DFT results

| formula | symmetry | case | method | remark | result |
|---|---|---|---|---|---|
| K5PS | P4/mmm | - | PET-OMat-S (machine-learned potential) | - | volume 33 Å³ per atom |
| aluminum diboride | No. 191 | - | DFT (PBEsol) | - | elastic Debye temperature 1052 K |
| Bi2Mg2Sr | No. 139 | (001) in-plane biaxial strain of +2%, no out-of-plane cell relaxation | SevenNet-l3i5+D3(BJ) (machine-learned potential) | - | lowest optical phonon at the zone centre (negative if imaginary) 28.02 cm⁻¹ |
| 4H-germanium | - | - | HSE06 hybrid DFT | - | calculated smallest direct gap 0.536 eV |
| BaCdO6SrTe | No. 8 | - | mBEEF | - | volume 15 Å³ per atom |
| CuLa3Se7Sn | No. 173 | -1.5% [11-20] uniaxial strain | r2SCAN meta-GGA | without LO-TO splitting | top optical phonon 257 cm⁻¹ |
| Al2AsGaP2 | No. 156 | +2% [11-20] uniaxial strain | PET-OMAD-S (machine-learned potential) | - | energy relative to the unstrained cell 2.705 meV/atom; uniaxial stress, positive in tension 2.057 GPa |
| Ir2O8TaV | No. 71 | - | PBEsol+U | - | density of states within about 0.4 eV of the Fermi level 0.298 states/eV per atom; spin polarisation near the Fermi level 4.31 %; largest spin moment on one atom 1.265 μB |